Simulation summary

## single Bi adatom at a close-packed step on the Ir(100) surface
transition-state theory on r²SCAN+rVV10 results
remark: this method missed its lab check on barriers
rate per path of descending the step by a hop (25 °C): 3.8e-10 s⁻¹
rate per path of descending the step by a hop (100 °C): 8.7e-06 s⁻¹
rate per path of descending the step by a hop (250 °C): 0.80 s⁻¹
rate per path of descending the step by a hop (400 °C): 450 s⁻¹

## SiHCH3* dissociation to SiCH3* and H* on C54-phase TiSi2(131) with mixed Si/Ti termination (indexed with a < b < c)
r²SCAN+rVV10//rev-vdW-DF2 results
remark: not checked against measurements
reaction energy (each species adsorbed separately): 0.11 eV

## zinc-blende BP in F$\bar{4}$3m, No. 216, $\mathrm{Cr_{B}}$ center, q = -1, without phonon-carrier scattering
PBEsol (partly with r²SCAN force constants) + T-matrix and Boltzmann transport results
remark: the same calculation in r2SCAN missed its lab check on dopants that give free carriers; from a small supercell, whose images affect the defect strongly
threshold defect concentration (lowering the lattice thermal conductivity at 300 K by 10%): 1.4e+18 cm⁻³
threshold defect concentration (lowering the lattice thermal conductivity at 300 K by 50%): 3.2e+19 cm⁻³

## H diffusing outward at the Ru(10$\bar{1}$1) surface, weakest-bound of 10 H adatoms per supercell (15.1 atoms/nm²), from its preferred site 2.15 to 4.3 Å below the surface to its preferred subsurface site in the top 2.15 Å, others still adsorbed
BEEF-vdW on rescaled rev-vdW-DF2 geometries results
remark: not checked against measurements; not the effective barrier, as the route passes a lower minimum that would trap the atom
energy of the saddle point relative to the starting site (without zero-point energy): 0.55 eV

## gas-phase dissociative electron attachment e⁻ + ScCl3(OMe2) → ScCl3⁻ + Me2O
CCSD(T)//ωB97X-D3(BJ) results
remark: not checked against measurements
thermochemical threshold energy at 0 K: -0.09 eV

## a-In-Ga-O (cation ratio In:Ga = 1:1), In atom (bonded to 6 O; 3.99 Å from the defect) at an O vacancy (charge 0; the missing O was bonded to 2 In and 2 Ga; nearest metals Ga at 1.3 Å, In at 1.9 Å, In at 2.2 Å, Ga at 2.6 Å and Ga at 3.6 Å)
r2SCAN results
remark: such values missed their lab check, which had only other elements; a learned potential made the glass; the sign means little, as η is near 1
quadrupole coupling C_Q of ¹¹⁵In: 249 MHz
field-gradient asymmetry η: 0.90

## monoclinic HfO2 in P21/c, La on Hf's site next to Y on Hf's site, charge -1, spin 1/2, about C1 symmetry, nucleus: La with 7 O at 2.24 to 2.44 Å, part of the defect, 2.3 Å from the atom with the most spin
PBEsol on HSE06 geometries results
remark: this charge is never the stable one
net spin on the atom (in its Voronoi cell): 0.037 electrons

## Si at the Σ19 (331)[1-10] symmetric tilt grain boundary in fcc Cu, substituting on the most open Cu site, one solute atom per 1.11 nm²
r2SCAN results
remark: this method missed its lab check
segregation energy from a substitutional site in bulk Cu (negative if bound): -0.10 eV